Computed values

Q: What does PBEsol give for Sc3Ti3W2Zn4 (I4/mmm, #139)?
A: The K0 is 111 GPa.

Task: estimate the PET-MAD-S 1.6 (machine-learned potential) result for LuNbSe4 (P2/c, #13).
Answer: K0 70 GPa

Task: estimate the PET-MAD-S 1.6 (machine-learned potential) result for WNbCSn (P-3m1, #164).
Answer: K0 162 GPa

Q: What does PBEsol give for Zr2NTe (P6_3/mmc, #194)?
A: The K0 is 151 GPa.

Task: estimate the PET-OMat-S (machine-learned potential) result for Pt2Ag3 (R-3m, #166).
Answer: K0 142 GPa

Q: What does vdW-DF3-opt2 give for KTlHfF6 (P312, #149)?
A: The K0 is 22 GPa.

Task: estimate the HSEsol result for Nb2FeMn (Fm-3m, #225) (remark: doubtful).
Answer: K0 124 GPa

Task: estimate the SevenNet-l3i5 (machine-learned potential) result for PtCuAl2 (I-4m2, #119).
Answer: K0 153 GPa